Calculated properties

amorphous SiO2 surface with an OH density of 4.1 nm⁻², reaction O-H* + Ru(chd)(CO)3 → O-Ru(CO)3(chd·H)* (Ru(chd)(CO)3 = tricarbonyl(1,3-cyclohexadiene)ruthenium), 1.45 nm² supercell | r²SCAN+rVV10 (remark: this method missed its lab check on barriers; an approximate top, which may be no true saddle; one patch of a glass that a learned potential made; the slab has a lower form) | activation barrier (from the adsorbed state): 0.88 eV | transition-state energy (relative to the separated reactants): -0.08 eV
Heusler Rh2CuSn (Fm-3m) | PBEsol (remark: not checked against measurements) | Fermi surface area summed over both spins: 22.7 Å⁻² | mean Fermi velocity: 6.88 ×10⁵ m/s | density of states at the Fermi level: 0.414 states/(eV atom)
H loss from cyclo[C(CHCH)CHCHCHCHCH]* to the surface, giving cyclo[C(CHCH)CCHCHCHCH]* + H*, on Mo(321) | r²SCAN+rVV10//rev-vdW-DF2 (remark: the same calculation in rev-vdW-DF2 missed its lab check) | activation barrier from the adsorbed reactant: 0.84 eV
the reaction IrCl(CO)3* + AlH3* → Ir(CO)3* + AlH3Cl* on Ir(111) | harmonic transition-state theory on r²SCAN+rVV10//rev-vdW-DF2 (remark: the same calculation in rev-vdW-DF2 missed its lab check on barriers; a bond is so stretched that an adsorbate may be little more than its pieces; the barrier may be far too high, as the path may not begin at the reactant's lowest pose; no saddle, as the path falls straight to the products) | log10 of the forward rate constant in s⁻¹ (200 °C, per site at unit coverages): 4.6 | log10 of the forward rate constant in s⁻¹ (300 °C, per site at unit coverages): 6.0 | log10 of the forward rate constant in s⁻¹ (400 °C, per site at unit coverages): 7.0 | log10 of the backward rate constant in s⁻¹ (300 °C, per site at unit coverages): -5.6
HBr adsorption complex on OH-covered amorphous InGaZnO4, with 6.9 OH groups/nm², not dissociated, surface concentration 0.86E14 cm-2 | r²SCAN+rVV10 (remark: not checked against measurements; one small patch, and a learned potential made the glass; the surface is metastable, as it has a lower form; at best metastable, as a reacted form is lower in r2SCAN+rVV10) | adsorption energy (negative if bound): -0.47 eV
non-crystalline In-Zn oxide of metal composition In:Zn = 1:5, In atom (bonded to 6 O; 3.77 Å from the defect) at an O vacancy (charge 0; the missing O was bonded to 1 In and 3 Zn; nearest metals Zn at 1.7 Å, Zn at 1.8 Å, Zn at 2.1 Å, In at 2.2 Å and Zn at 2.9 Å) | r2SCAN (remark: such values missed their lab check, which had only other elements; a learned potential made the glass; it may ionize in a larger cell; the sign means little, as η is near 1) | quadrupole coupling C_Q of ¹¹⁵In: 201 MHz | field-gradient asymmetry η: 0.99
gaseous NbO(OH)2⁻, singlet, anion of: dihydroxooxoniobium | ωB97X-D3(BJ) | Hirshfeld charge on the Nb atom: 0.21 e | Hirshfeld charge on the lone O on the central Nb: -0.55 e | Hirshfeld charge on each hydroxo ligand: -0.33 e
wurtzite-structure AlN containing 8.33 at.% calcium and 8.33 at.% zirconium relative to total cations, (0001) film, 0% epitaxial strain, one Al40Ca4Zr4N48 SQS supercell, single-domain state | PBEsol (remark: the same calculation in r2SCAN+rVV10 missed its lab check) | piezoelectric constant d33,f of a clamped film (along its normal): 7.00 pm/V
dissociation of an isolated NbOF2 molecule into NbOF and F⁻ upon capture of a free electron | PBE0-D3(BJ)//ωB97X-D3(BJ) (remark: not checked against measurements) | thermochemical threshold energy at 0 K: 3.00 eV
monoclinic HfO2, hydrogen on the oxygen site, 3-fold O site, q = +1 | HSE06 | on-site force constant of H (softest direction): 2.1 eV/Å² | on-site force constant of H (intermediate direction): 4.7 eV/Å² | on-site force constant of H (stiffest direction): 7.1 eV/Å²
diamond cubic Si (Fd-3m), Er on Si's site, charge -1, Er relaxed off the site, no free-carrier scattering, 1e20 defects/cm³ | HSE06 (partly with r²SCAN force constants) + T-matrix and Boltzmann transport (remark: the same calculation in r2SCAN missed its lab check on dopants that give free carriers; from a small supercell, whose images affect the defect strongly; rough, as an atom is too loosely held to be harmonic) | reduction of the lattice thermal conductivity at 300 K: 79 % | added thermal resistivity at 300 K: 22 m K/kW
bare Ru(0001), reaction HfCl4 → HfCl3* + Cl* at a full inhibitor layer of thiophene (bound by thiophene → C4H4S*; 2.5 per nm²), less one molecule per cell,, 1.57 nm² cell | rev-vdW-DF2//r²SCAN+rVV10 (remark: not checked against measurements; an unconfirmed saddle) | transition-state energy (relative to the separated reactants): -1.94 eV | shift of the transition-state energy by the inhibitor (inhibited less uninhibited surface, each at its best site): 0.38 eV